## MgNi2Si2 (I4/mmm, tetragonal)
GGA-PBEsol results
average volume per atom: 14 Å³/atom